DFT results

Ra₂AuPb [#225] | DFT-PBEsol | logarithmic mean energy of the phonons that couple 4.4 meV | London penetration depth without defects 61 nm | coherence length without defects 965 nm | product of λ and the phonons' mean square energy 17 meV²
MgIn2Se4 [R-3m] | r2SCAN+rVV10 with independent particles and HSE06's gap, at long wavelengths | long-wave birefringence by independent particles 0.219 | long-wave refractive index by independent particles 2.54